Simulation summary

HF/fluorinated w-ZnO(10-10) (11.9 F nm⁻²) (coverage 0.75 per nm², intact) was studied in RPA@PBEsol//r2SCAN+rVV10 (remark: not checked against measurements; the surface is metastable, as it has a lower form; at best metastable, as a reacted form is lower in r2SCAN+rVV10), where its ΔE_ads (negative means binding) equals -0.37 eV.

MoO2Cl2 adsorbed on Si(111), with one H on each top Si atom (coverage 0.87 per nm², intact) was studied in RPBE-D3//r2SCAN+rVV10 (remark: not checked against measurements; at best metastable, as a reacted form is lower in r2SCAN+rVV10), where its ΔE_ads (negative means binding) equals -0.35 eV.

H2 adsorbed on chlorinated monoclinic HfO2(-111), with 2.3 terminal Cl and 6.9 bridging Cl per nm² (coverage 0.76 per nm², intact) was studied in HSE06-D3//r2SCAN+rVV10 (remark: not checked against measurements), where its ΔE_ads (negative means binding) equals -0.09 eV.

3-hexyne adsorbed on TiN(111), with a full layer of NH in the places of the next N (coverage 0.68 per nm², intact) was studied in r2SCAN+rVV10 (remark: not checked against measurements; an idealized termination), where its ΔE_ads (negative means binding) equals -0.58 eV.

GeH4 adsorbed on amorphous SiO2 with 4.1 OH per nm² (coverage 0.69 per nm², intact) was studied in r2SCAN+rVV10 (remark: this method missed its lab check; one small patch, and a learned potential made the glass; the surface is metastable, as it has a lower form), where its ΔE_ads (negative means binding) equals -0.33 eV.

Within r2SCAN+rVV10//rev-vdW-DF2, adsorbed CH3Cl on the Si termination of C49-TiSi2(021) (indexed with a < c < b) (remark: the same calculation in rev-vdW-DF2 missed its lab check) is found to have a binding energy to the surface (negative if bound) of -0.29 eV and a formation energy relative to CH4(g), HCl(g) and H2(g) of 0.66 eV.

Within rev-vdW-DF2, CH3CH(CH3)NHCCH adsorbed on Co/Si-terminated CoSi(100) (remark: this method missed its lab check) is found to have a binding energy to the surface (negative if bound) of -2.87 eV and a formation energy relative to CH4(g), NH3(g) and H2(g) of 4.13 eV.

Within r2SCAN+rVV10, BuOH adsorbed on bare Cu2O(111) (coverage 0.81 per nm², intact) is found to have a ΔE_ads (negative means binding) of -1.51 eV.

Within ωB97M-V//r2SCAN+rVV10, adsorption system of SiH3(NiPr2) on hydroxylated TiO2(001) (anatase), 4.7 terminal OH nm^-2 (coverage 0.78 per nm², intact) (remark: not checked against measurements; the real surface's reconstruction is left out) is found to have a ΔE_ads (negative means binding) of -0.82 eV.

HNMe2 adsorbed on β-Si3N4(0001) with 6.0 F and 6.0 NH per nm² (coverage 0.67 per nm², intact) was studied in RPBE-D3//r2SCAN+rVV10 (remark: not checked against measurements), where its ΔE_ads (negative means binding) equals -0.50 eV.

MeOH adsorbed on bare β-Ga2O3(010) (coverage 0.73 per nm², intact) was studied in HSE06-D3//r2SCAN+rVV10 (remark: the surface is metastable, as it has a lower form), where its ΔE_ads (negative means binding) equals -1.82 eV.

Within r2SCAN+rVV10//rev-vdW-DF2, adsorbed CH3NCO on Ru(10-11) (remark: the same calculation in rev-vdW-DF2 missed its lab check) is found to have a binding energy to the surface (negative if bound) of -2.43 eV and a formation energy (gas-phase reference states: CH4, NH3, H2O, H2) of 1.78 eV.

Within HSE06-D3//r2SCAN+rVV10, Hf(NMe2)4 adsorbed on hydroxylated bixbyite In2O3(111), with 3.4 bridging OH per nm² (coverage 0.56 per nm², intact) (remark: not checked against measurements; at best metastable, as a reacted form is lower in r2SCAN+rVV10; a bond of the surface opens) is found to have a ΔE_ads (negative means binding) of -2.31 eV.

Co(EtCp)2 adsorbed on hydroxylated α-Al2O3(0001), with 15.3 bridging OH per nm² (coverage 0.73 per nm², intact) was studied in rev-vdW-DF2//r2SCAN+rVV10 (remark: not checked against measurements), where its ΔE_ads (negative means binding) equals -0.86 eV.

SiMe3(OMe) adsorbed on bare cubic TaN(100), distorted (coverage 0.65 per nm², intact) was studied in vdW-DF2 (remark: the same calculation in r2SCAN+rVV10 missed its lab check; the thin slab distorts; the surface is metastable, as it has a lower form; at best metastable, as a reacted form is lower in r2SCAN+rVV10), where its ΔE_ads (negative means binding) equals -0.79 eV.

1,2,4-triazole adsorbed on Si0.5Ge0.5(100)-(2×1), with one H on each dimer atom (coverage 0.82 per nm², intact) was studied in HSE06-D3//r2SCAN+rVV10 (remark: not checked against measurements; one random arrangement of the alloy), where its ΔE_ads (negative means binding) equals -0.33 eV.